HfZrCu6 (space group R-3)
functional: HSE06
remark: doubtful: it includes the strain energy of another functional's geometry
formation energy: -0.05 eV/atom

hexagonal TaB2(10-11) slab, 16.6 Å thick film
functional: HSE06
theoretical energy gap: 0.00 eV
lab value: bulk TaB2 (P6/mmm): band gap 0 eV (metallic, no gap)

tetragonal BaSrLa2Co4O10 (space group No. 139)
functional: HSE03
remark: doubtful: the run may have ended in a false, metastable or unconverged electronic or spin state
total magnetic moment per atom: 0.56 μB/atom

ZrTiNbN3 (space group C2/c), (010) surface, 9.3 Å film
functional: r²SCAN
average nearest-neighbor distance: 2.110 Å
slab thickness between the outermost nuclei: 7.738 Å
shortest interatomic distance: 2.028 Å